Formula; Symmetry; System; Method; Remark; Result
Si-I; -; point defect Tc(Si), most stable configuration of each charge state; HSE06; -; "lowest principal value of the elastic dipole (positive if it expands the crystal) (charge 0) 0.2 eV; middle principal value of the elastic dipole (positive if it expands the crystal) (charge 0) 0.2 eV; highest principal value of the elastic dipole (positive if it expands the crystal) (charge 0) 1.5 eV"
InGaZnO4; P2/m; N(O)-Si(Ga) pair, cation-ordered phase, lowest-total-energy configuration at each defect charge; DD-r²SCAN; not checked against measurements; "lowest principal value of the elastic dipole (positive if it expands the crystal) (charge +2, Fermi level at the valence band top) -3.5 eV; middle principal value of the elastic dipole (positive if it expands the crystal) (charge +2, Fermi level at the valence band top) 3.0 eV; highest principal value of the elastic dipole (positive if it expands the crystal) (charge +2, Fermi level at the valence band top) 11.8 eV"
β-Ga2O3; C2/m; point defect Pd(Ga), most stable configuration of each charge state; HSE06; "the supercell may bias an open shell's anisotropy; not checked against measurements"; "lowest principal value of the elastic dipole (positive if it expands the crystal) (charge -1, Fermi level at the valence band top) 8.7 eV; middle principal value of the elastic dipole (positive if it expands the crystal) (charge -1, Fermi level at the valence band top) 10.3 eV; highest principal value of the elastic dipole (positive if it expands the crystal) (charge -1, Fermi level at the valence band top) 11.7 eV"
4H-SiC; P63mc; B on C's site next to B on Si's site, in its lowest form at each charge; r2SCAN; not checked against measurements; "lowest principal value of the elastic dipole (positive if it expands the crystal) (charge -1, Fermi level at the valence band top) -4.9 eV; middle principal value of the elastic dipole (positive if it expands the crystal) (charge -1, Fermi level at the valence band top) -2.3 eV; highest principal value of the elastic dipole (positive if it expands the crystal) (charge -1, Fermi level at the valence band top) 2.2 eV"
β-Si3N4; P63/m; point defect Pt(Si), most stable configuration of each charge state; DD-r²SCAN; not checked against measurements; "lowest principal value of the elastic dipole (positive if it expands the crystal) (charge 0) -3.1 eV; middle principal value of the elastic dipole (positive if it expands the crystal) (charge 0) 7.7 eV; highest principal value of the elastic dipole (positive if it expands the crystal) (charge 0) 24.0 eV"
MgO; Fm-3m; Na(Mg)-Vac(Mg) pair, most stable configuration of each charge state; HSE06; "the supercell may bias an open shell's anisotropy; not checked against measurements"; "lowest principal value of the elastic dipole (positive if it expands the crystal) (charge -1, Fermi level at the valence band top) 6.6 eV; middle principal value of the elastic dipole (positive if it expands the crystal) (charge -1, Fermi level at the valence band top) 9.2 eV; highest principal value of the elastic dipole (positive if it expands the crystal) (charge -1, Fermi level at the valence band top) 9.4 eV"
wurtzite AlN; P63mc; Ni on Al's site, in its lowest form at each charge; r2SCAN; not checked against measurements; "lowest principal value of the elastic dipole (positive if it expands the crystal) (charge -2, Fermi level at the valence band top) -4.6 eV; middle principal value of the elastic dipole (positive if it expands the crystal) (charge -2, Fermi level at the valence band top) 13.6 eV; highest principal value of the elastic dipole (positive if it expands the crystal) (charge -2, Fermi level at the valence band top) 15.1 eV"
o-HfO2; Pca21; point defect Co(i), lowest-energy state along the hop path; PBEsol; "the supercell may bias an open shell's anisotropy; not checked against measurements"; "lowest principal value of the elastic dipole (positive if it expands the crystal) (charge +3, Fermi level at the valence band top) 11.2 eV; middle principal value of the elastic dipole (positive if it expands the crystal) (charge +3, Fermi level at the valence band top) 13.9 eV; highest principal value of the elastic dipole (positive if it expands the crystal) (charge +3, Fermi level at the valence band top) 33.4 eV"
sapphire (Al2O3); -; point defect S(i), lowest-energy state along the hop path; PBEsol; "a rival form or path lies close; not checked against measurements"; "lowest principal value of the elastic dipole (positive if it expands the crystal) (charge +2, Fermi level at the valence band top) 24.5 eV; middle principal value of the elastic dipole (positive if it expands the crystal) (charge +2, Fermi level at the valence band top) 24.5 eV; highest principal value of the elastic dipole (positive if it expands the crystal) (charge +2, Fermi level at the valence band top) 39.4 eV"
CuAu-I ordered InGaAs2; P-4m2; point defect Si(In), chemically ordered alloy, most stable configuration at every charge state; HSE06; not checked against measurements; "lowest principal value of the elastic dipole (positive if it expands the crystal) (charge +1, Fermi level at the valence band top) -8.2 eV; middle principal value of the elastic dipole (positive if it expands the crystal) (charge +1, Fermi level at the valence band top) -4.1 eV; highest principal value of the elastic dipole (positive if it expands the crystal) (charge +1, Fermi level at the valence band top) -4.1 eV"
cubic diamond (C); -; point defect F(C), most stable configuration of each charge state; HSE06; -; "lowest principal value of the elastic dipole (positive if it expands the crystal) (charge +1, Fermi level at the valence band top) 14.8 eV; middle principal value of the elastic dipole (positive if it expands the crystal) (charge +1, Fermi level at the valence band top) 17.4 eV; highest principal value of the elastic dipole (positive if it expands the crystal) (charge +1, Fermi level at the valence band top) 22.1 eV"
baddeleyite (ZrO2); -; point defect Ge(Zr), most stable configuration of each charge state; HSE06; not checked against measurements; "lowest principal value of the elastic dipole (positive if it expands the crystal) (charge -2, Fermi level at the valence band top) 6.7 eV; middle principal value of the elastic dipole (positive if it expands the crystal) (charge -2, Fermi level at the valence band top) 8.4 eV; highest principal value of the elastic dipole (positive if it expands the crystal) (charge -2, Fermi level at the valence band top) 17.5 eV"
bixbyite In2O3; Ia-3; interstitial F, in its lowest form at each charge; HSE06; "the same atoms are lower as another defect; the supercell may bias an open shell's anisotropy; not checked against measurements"; "lowest principal value of the elastic dipole (positive if it expands the crystal) (charge +1, Fermi level at the valence band top) 5.1 eV; middle principal value of the elastic dipole (positive if it expands the crystal) (charge +1, Fermi level at the valence band top) 10.8 eV; highest principal value of the elastic dipole (positive if it expands the crystal) (charge +1, Fermi level at the valence band top) 15.1 eV"
rutile SnO2; -; point defect In(Sn), most stable configuration of each charge state; HSE06; not checked against measurements; "lowest principal value of the elastic dipole (positive if it expands the crystal) (charge -1, Fermi level at the valence band top) 4.0 eV; middle principal value of the elastic dipole (positive if it expands the crystal) (charge -1, Fermi level at the valence band top) 7.1 eV; highest principal value of the elastic dipole (positive if it expands the crystal) (charge -1, Fermi level at the valence band top) 8.2 eV"
face-centered cubic Ir; -; Ge(Ir)-Vac(Ir) pair, lowest-energy state along the hop path; r2SCAN; the same calculation in PBEsol missed its lab check; "lowest principal value of the elastic dipole (positive if it expands the crystal) -11.9 eV; middle principal value of the elastic dipole (positive if it expands the crystal) -11.0 eV; highest principal value of the elastic dipole (positive if it expands the crystal) -10.5 eV"
alpha-quartz SiO2; P3221; C(Si)-F(O) pair, most stable configuration of each charge state; DD-r²SCAN; "depends on the cell's size; not checked against measurements"; "lowest principal value of the elastic dipole (positive if it expands the crystal) (charge -1, Fermi level at the valence band top) -17.8 eV; middle principal value of the elastic dipole (positive if it expands the crystal) (charge -1, Fermi level at the valence band top) -6.6 eV; highest principal value of the elastic dipole (positive if it expands the crystal) (charge -1, Fermi level at the valence band top) 1.6 eV"
rutile GeO2; P42/mnm; point defect W(Ge), most stable configuration of each charge state; HSE06; "the supercell may bias an open shell's anisotropy; not checked against measurements"; "lowest principal value of the elastic dipole (positive if it expands the crystal) (charge +1, Fermi level at the valence band top) 7.1 eV; middle principal value of the elastic dipole (positive if it expands the crystal) (charge +1, Fermi level at the valence band top) 7.9 eV; highest principal value of the elastic dipole (positive if it expands the crystal) (charge +1, Fermi level at the valence band top) 16.3 eV"
wurtzite ZnO; P63mc; Ru on Zn's site, in its lowest form at each charge; HSEsol; not checked against measurements; "lowest principal value of the elastic dipole (positive if it expands the crystal) (charge +1, Fermi level at the valence band top) 6.8 eV; middle principal value of the elastic dipole (positive if it expands the crystal) (charge +1, Fermi level at the valence band top) 8.1 eV; highest principal value of the elastic dipole (positive if it expands the crystal) (charge +1, Fermi level at the valence band top) 8.1 eV"
anatase TiO2; I41/amd; point defect Y(Ti), most stable configuration of each charge state; DD-r²SCAN; not checked against measurements; "lowest principal value of the elastic dipole (positive if it expands the crystal) (charge -1, Fermi level at the valence band top) 18.3 eV; middle principal value of the elastic dipole (positive if it expands the crystal) (charge -1, Fermi level at the valence band top) 21.9 eV; highest principal value of the elastic dipole (positive if it expands the crystal) (charge -1, Fermi level at the valence band top) 21.9 eV"
zircon-type ZrSiO4; -; point defect La(Zr), most stable configuration of each charge state; HSEsol; not checked against measurements; "lowest principal value of the elastic dipole (positive if it expands the crystal) (charge -1, Fermi level at the valence band top) 25.0 eV; middle principal value of the elastic dipole (positive if it expands the crystal) (charge -1, Fermi level at the valence band top) 25.0 eV; highest principal value of the elastic dipole (positive if it expands the crystal) (charge -1, Fermi level at the valence band top) 26.1 eV"
alpha-MoSi2; I4/mmm; Mn on Mo's site; r2SCAN; not checked against measurements; "lowest principal value of the elastic dipole (positive if it expands the crystal) -8.1 eV; middle principal value of the elastic dipole (positive if it expands the crystal) -5.1 eV; highest principal value of the elastic dipole (positive if it expands the crystal) -5.1 eV"
HfZrO4; Pc; point defect Pt(i), ordered alloy, at the energy minimum of the migration path; HSE06; "a rival form or path lies close; not checked against measurements"; "lowest principal value of the elastic dipole (positive if it expands the crystal) (charge +2, Fermi level at the valence band top) 20.7 eV; middle principal value of the elastic dipole (positive if it expands the crystal) (charge +2, Fermi level at the valence band top) 23.6 eV; highest principal value of the elastic dipole (positive if it expands the crystal) (charge +2, Fermi level at the valence band top) 43.8 eV"
cubic Y2O3; Ia-3; point defect Li(i), lowest-energy state along the hop path; r2SCAN; not checked against measurements; "lowest principal value of the elastic dipole (positive if it expands the crystal) (charge +1, Fermi level at the valence band top) 2.1 eV; middle principal value of the elastic dipole (positive if it expands the crystal) (charge +1, Fermi level at the valence band top) 3.1 eV; highest principal value of the elastic dipole (positive if it expands the crystal) (charge +1, Fermi level at the valence band top) 5.2 eV"
zinc-blende AlAs; -; point defect Co(Al), most stable configuration of each charge state; DD-r²SCAN; not checked against measurements; "lowest principal value of the elastic dipole (positive if it expands the crystal) (charge 0) -5.3 eV; middle principal value of the elastic dipole (positive if it expands the crystal) (charge 0) 1.0 eV; highest principal value of the elastic dipole (positive if it expands the crystal) (charge 0) 1.0 eV"